{"compound": "Nb6AgHg3", "space_group": "Amm2", "method": "LDA", "remark": "doubtful: it includes the strain energy of another functional's geometry", "mixing energy relative to Nb₃Ag₂ and Nb₃Hg₂ in the I4/mmm structure [meV/atom]": -9.737}